CdAlSbS in R3m by DFT (r2SCAN) => Eg (r2SCAN, no SOC) 0.69 eV
K2MnPo2 in Ibam by r2SCAN+rVV10 => E(VB) − E(VB−1) in the spin channel of the valence-band maximum 0.00 eV
Mn5Cr3O16 in Cm by r2SCAN+U => Curie temperature TC 136 K, mean-field ordering temperature 249 K, ΘCW 179 K, spin-wave bandwidth 108 meV, spin stiffness D 43 meV Å², micromagnetic exchange stiffness 1.5 pJ/m
Rb2Y2Se3S in P3m1 by r2SCAN+rVV10 shifted to the HSE06 gap => refractive index at 589 nm (E ⊥ c) 2.38, refractive index n in the crystallographic c direction at λ = 589 nm 2.27
Fr2BaAm2O7 in I4/mmm by DFT (r2SCAN) => average electron effective mass 4.10 m0
Eu2GeO4(CO3) in P-1 by DFT (r2SCAN) => spin splitting between the valence band edges 0.15 eV, CBM offset between the two spin channels 3.94 eV
LaBi3Mn8O20 in Pm by r2SCAN+U => E(VB) − E(VB−1) in the spin channel of the valence-band maximum 0.10 eV
Pd12Pt3Au in P4/mmm by DFT (r2SCAN) => number of 4d electrons per palladium atom in filled states 9.3, occupied Pd 4d band center relative to the Fermi level -2.59 eV, number of 5d electrons per platinum atom in filled states 8.9, occupied Pt 5d band center relative to the Fermi level -2.98 eV, number of 5d electrons per gold atom in filled states 9.7, occupied Au 5d band center relative to the Fermi level -4.07 eV
CaAg2Sn3 in Immm by DFT (r2SCAN) => ΔEf -0.17 eV/atom
C15H26O3S in P1 by r2SCAN+rVV10 => ΔE_hull 114 meV/atom, E_coh per atom 4.42 eV/atom, density 1.34 g/cc
Hf4ZnInC2 in P-6m2 by DFT (r2SCAN) => width of the photon-energy range with hyperbolic dispersion 0.00 eV, mean interband ε″ (800–2500 nm) 25
CuTaTe3 in Pnma by r2SCAN+rVV10 => Fermi-level DOS including spin-orbit effects 0.14 per eV per atom
CrHP2O7·7H2O in P-1 by r2SCAN+U+rVV10 => effective hole mass 4° away from the [1−11] direction 13 m0
ZrPdSb in Pnma, 121Sb Mössbauer spectrum by DFT (r2SCAN) => δIS (Sb, rel. to InSb) 2.68 mm/s, signed quadrupole coupling constant (QCC) of Sb -5.01 mm/s, Vzz(Sb) 11.4 ×10²¹ V/m², ηQ(Sb) 0.57
BaLaSb2Se6 in P21/c by r2SCAN+rVV10 shifted to the HSE06 gap => nb(589 nm) 3.52, refractive index (589 nm, 36° from c) 4.01, n(589 nm) at 39° from the a axis 4.64
KTlBa2F8 in P2/m by DFT (r2SCAN) => ΔE_hull 57 meV/atom, E_coh per atom 4.43 eV/atom, density 5.14 g/cc, formation energy with SOC -3.249 eV/atom